Simulation summary

Sc4NiAu3 (P4/mmm) / r2SCAN / shear modulus: 40 GPa / Young's modulus: 109 GPa